Simulation summary

1. Ti3Mn3InP (Amm2, no. 38), on the lattice of Ti3Mn3InAs: DFT-r2SCAN (remark: doubtful) D(E) averaged from about 0.2 eV below to about 0.2 eV above EF 0.636 states/eV per atom, degree of spin polarisation around EF -1.99 %, highest spin moment of any atom 3.230 μB